Simulation summary

According to DFT (LDA), Cl6Mn2Pb(11-20) surface (P-31m, No. 162) (9.7 Å thick) has a largest on-site spin moment of 4.777 Bohr magnetons.